Computed values

According to PBEsol ΔSCF on r2SCAN+rVV10 geometries, a surface Cu atom (bonded to 8 Cu, and to F of the adsorbate; 0.1 Å above the adsorbate-free surface's top heavy atom; one of 2 alike) beside adsorbed atomic F on bare Cu(100) surface (surface coverage 0.99 nm⁻²) (remark: its lab check passed, but had no case like this) has a Cu 2p3/2 binding energy (referenced to the Fermi level, calibrated to one measured line) of 932.17 eV and a ΔBE(Cu 2p3/2) vs. the substrate peak of -0.64 eV.